Calculated properties

[SevenNet-0 (machine-learned potential)] ZnSnAsSb (I212121): E_form = -0.13 eV per atom
[hybrid DFT (HSE06)] Ca₂Y₄AlGaO₂ (I4/mmm): E_form = -1.42 eV per atom
[PET-MAD-S 1.6 (machine-learned potential)] PbFAt (P4/nmm), sheet, 1 layer (remark: doubtful: it includes the strain energy of another functional's geometry): E_form = -1.68 eV per atom
[DFT (PBEsol)] Hf₃Nb₃Sn₂ (R3̄): E_form = -0.25 eV per atom
[rVV10] Y₂Ga₂I₅Cl₃ (P1): E_form = -1.61 eV per atom
[optB88-vdW] Y₈O₅N (C222) (remark: doubtful: it includes the strain energy of another functional's geometry): E_form = -2.65 eV per atom
[DFT (LDA)] Hf4GeSi (P4/mcc) (remark: doubtful: it includes the strain energy of another functional's geometry): E_form = -0.74 eV per atom
[DFT (r2SCAN)] HfZrV₂Se₈ (C2/m) (remark: doubtful: it includes the strain energy of another functional's geometry): E_form = -1.15 eV per atom
[DFT (PBEsol)] Ni8Pd2AlGa5 (I4/mmm): E_form = -0.44 eV per atom
[r2SCAN+SOC] Ag2SbS3 (Imm2) (remark: doubtful: it includes the strain energy of another functional's geometry): E_form = -0.18 eV per atom
[r2SCAN+SOC] CaLa₂CBi (P4/mmm): E_form = -0.65 eV per atom
[hybrid DFT (HSE06)] HgZnTe2 (I-42d): E_form = -0.44 eV per atom
[DFT (PBEsol)] SnNi₂Se₂S (C2/m): E_form = -0.37 eV per atom
[r2SCAN+D3(BJ)] Ag₄SnSiS₂Te₄ (Cm) (remark: doubtful: it includes the strain energy of another functional's geometry): E_form = -0.17 eV per atom
[rVV10] PtNb₂S₄Se₂ (C2/m), 2D sheet, 1 layer thick: E_form = -0.77 eV per atom
[PET-OMat-S (machine-learned potential)] tolbachite (CuCl₂) (remark: doubtful: it includes the strain energy of another functional's geometry): E_form = -0.68 eV per atom [lab value: formation enthalpy -220.1 kJ/mol (298 K)]
[DFT (PBEsol)] TaNbN₂ (Imm2): E_form = -1.34 eV per atom
[MACE-MPA-0 (machine-learned potential)] Fe₄CoNi₃Pt₄ (Imm2): E_form = -0.12 eV per atom
[DFT (r2SCAN)] tetragonal MoGe₂: E_form = -0.10 eV per atom
[hybrid DFT (HSE06)] B₄PN₃ (Imm2) (remark: doubtful: it includes the strain energy of another functional's geometry): E_form = -0.73 eV per atom
[rMS-RPBEl] La₂Fe₂P₂N (C2/m) (remark: doubtful: it includes the strain energy of another functional's geometry): E_form = -0.94 eV per atom
[hybrid DFT (HSE06)] Ge₅S₂Se₂Te (R3m): E_form = -0.13 eV per atom
[DFT (LDA)] WMoS₂Te₂ (P2/m) (remark: doubtful: it includes the strain energy of another functional's geometry): E_form = -0.56 eV per atom
[DFT (r2SCAN)] Sr₂CaV₂O₈ (Cm): E_form = -3.13 eV per atom
[DFT (r2SCAN)] Cu₂ZnSiS₃Te (Cc) (remark: doubtful: it includes the strain energy of another functional's geometry): E_form = -0.50 eV per atom
[hybrid DFT (HSE06)] La2CuZnSi2 (P-6m2) (remark: doubtful: it includes the strain energy of another functional's geometry): E_form = -0.68 eV per atom
[DFT (LDA)] KCuTe (P-6m2) (remark: doubtful: it includes the strain energy of another functional's geometry): E_form = -0.56 eV per atom
[DFT (r2SCAN)] K₂Na₂Zn₃CdBi₂Sb₂ (Cm): E_form = -0.39 eV per atom
[MACE-MPA-0 (machine-learned potential)] ZnAuAg3 (Cm): E_form = -0.07 eV per atom
[optB86b-vdW] Sr₂PbB₃P₃O₁₅ (C2) (remark: doubtful: it includes the strain energy of another functional's geometry): E_form = -2.68 eV per atom
[DFT (PBEsol)] In₃Al₄P₂As₅ (Cm): E_form = -0.34 eV per atom
[DFT (PBEsol)] L12 VPd₃: E_form = -0.24 eV per atom